Calculated properties

Calculations on ZnMnSrAs2 (#156) with r2SCAN yield a theoretical density of 5.21 g/cm3, an energy above the convex hull of competing phases of 8 meV atom⁻¹ and an atomization energy per atom of 3.31 eV per atom.
Calculations on Ta10Rh5H4 (P42/mnm) with r2SCAN+rVV10 yield a V/N of 13.5 Å^3/atom.
Calculations on CoSe2Cl2 (#10) with r2SCAN+rVV10 yield a theoretical density of 4.45 g/cm3, an energy above the convex hull of competing phases of 115 meV atom⁻¹, an atomization energy per atom of 3.13 eV per atom and a density of states at the Fermi level of 0.11 per eV per atom.
With a learned potential, harmonic, on a structure that the potential relaxed and DFT didn't, we obtain for ScTi3N4 (I4/mmm) a lowest zone-center optical phonon frequency (MLIP, imaginary shown as negative) of 212 cm⁻¹, a highest Γ-point phonon frequency without LO-TO splitting (machine-learning potential) of 646 cm⁻¹, a minimum phonon frequency over cell-doubling q-points with a machine-learned interatomic potential (negative values denote imaginary frequencies) of 162 cm⁻¹, a most negative phonon frequency (MLIP, 0 if no imaginary modes) of 0 cm⁻¹, a phonon ω_max (MLIP) of 704 cm⁻¹ and an average phonon frequency from a machine-learning interatomic potential of 407 cm⁻¹.